Calculations on vanadium incorporated on the Al sublattice in sapphire (Al2O3) (charge 0, spin 1, about C3 symmetry, nucleus: O with 4 Al at 1.85 to 1.97 Å, 3.89 Å from the atom with the most spin, mean of 3 alike) with DD-PBE0 on HSE06 geometries yield an isotropic ¹⁷O hyperfine coupling a of -0.38 MHz, an axial ¹⁷O hyperfine coupling b (A∥ = a + 2b) of -0.21 MHz, a quadrupole coupling eQVzz/h of ¹⁷O of 2.33 MHz and a net spin on the atom (in its Voronoi cell) of 0.000 electrons.
With PBEsol at r2SCAN's lattice, we obtain for N incorporated on the O sublattice neighboring Al incorporated on the Ge sublattice in rutile GeO2 (charge +4, C1 symmetry, local vibrational mode: the 3rd highest of 4 found about its light atoms, mainly a stretch of O-Al) (remark: its lab check passed, but had no case like this; the defect has a further local mode, which wasn't calculated; further local modes may be missing) a harmonic wavenumber of 929 cm-1.